First-principles data

- C8H6BrN3O2 in #2: r2SCAN+rVV10 shifted to the HSE06 gap long-wavelength refractive index 1.82, electronic part of the relative permittivity (ε_el) 3.33, index of refraction at 589 nm 1.88, Δn(λ → ∞) 0.552, birefringence (λ = 589 nm) 0.630, Abbe coefficient 19
- TiV2Se4 in C2/m: r2SCAN shifted to the HSE06 gap long-wavelength refractive index 4.67, electronic part of the relative permittivity (ε_el) 21.8, index of refraction at 589 nm 2.80, Δn(λ → ∞) 1.043, birefringence (λ = 589 nm) 0.995, direct absorption onset at α = 1 μm⁻¹ 0.69 eV
- Ca3MgO4 in #123: r2SCAN shifted to the HSE06 gap long-wavelength refractive index 1.80, electronic part of the relative permittivity (ε_el) 3.25, index of refraction at 589 nm 1.83, Δn(λ → ∞) 0.005, birefringence (λ = 589 nm) 0.005, Abbe coefficient 45
- C4H6N11NaO2 in #15: r2SCAN+rVV10 shifted to the HSE06 gap long-wavelength refractive index 1.73, electronic part of the relative permittivity (ε_el) 2.98, index of refraction at 589 nm 1.77, Δn(λ → ∞) 0.471, birefringence (λ = 589 nm) 0.525, Abbe coefficient 24
- Sr3CaF8 in #139: r2SCAN shifted to the HSE06 gap long-wavelength refractive index 1.46, electronic part of the relative permittivity (ε_el) 2.13, index of refraction at 589 nm 1.47, Δn(λ → ∞) 0.000, birefringence (λ = 589 nm) 0.000, Abbe coefficient 110
- Li2ZnSnO4 in #7: r2SCAN shifted to the HSE06 gap long-wavelength refractive index 1.81, electronic part of the relative permittivity (ε_el) 3.29, index of refraction at 589 nm 1.86, Δn(λ → ∞) 0.021, birefringence (λ = 589 nm) 0.025, Abbe coefficient 24
- Na2Ag2NpSe4 in #12: r2SCAN shifted to the HSE06 gap long-wavelength refractive index 2.58, electronic part of the relative permittivity (ε_el) 6.65, index of refraction at 589 nm 2.97, Δn(λ → ∞) 0.245, birefringence (λ = 589 nm) 0.471, direct absorption onset at α = 1 μm⁻¹ 1.75 eV
- rhombohedral GdCr3(BO3)4: r2SCAN+U shifted to the HSE06 gap long-wavelength refractive index 1.90, electronic part of the relative permittivity (ε_el) 3.59, index of refraction at 589 nm 1.93, Δn(λ → ∞) 0.075, birefringence (λ = 589 nm) 0.080, Abbe coefficient 41